Computed values

crystal	symmetry	method	result
orthorhombic CaY₂Pd	No. 63	r2SCAN	density 4.62 g/cm³; energy above competing phases 68 meV/atom; cohesive energy 4.01 eV/atom; states at Fermi level 0.86 per eV per atom
orthorhombic HfPd	No. 63	r2SCAN	density 12.80 g/cm³; energy above competing phases -8 meV/atom; cohesive energy 5.92 eV/atom; states at Fermi level 0.57 per eV per atom
TmAgS2	I41md	r2SCAN	density 6.65 g/cm³; energy above competing phases 19 meV/atom
Nd3Ag4Si4	Immm	r2SCAN	density 7.21 g/cm³; energy above competing phases 18 meV/atom; states at Fermi level 0.23 per eV per atom